Calculated properties

According to rev-vdW-DF2, SiH3N(CH3)2* on NbSi2(10-12) (Si-terminated) with 16.3 F per nm² pre-adsorbed (surface cell area 1.53 nm²) (remark: the surface itself rearranges; it may split as it lands; the layer has a lower arrangement that the search missed; may include a further rebuilding of the surface) has a C-N bond length of the adsorbed species of 1.45 Å, a N-Si bond length of the adsorbed species of 1.75 Å and a longest silicon-hydrogen bond length in the adsorbate of 1.50 Å.
According to rev-vdW-DF2, SiH3N(CH3)2* on Mo3Si(110) (Si-terminated) with 7.4 Br per nm² pre-adsorbed (surface cell area 1.35 nm²) has a C-N bond length of the adsorbed species of 1.46 Å, a N-Si bond length of the adsorbed species of 1.74 Å and a longest silicon-hydrogen bond length in the adsorbate of 1.50 Å.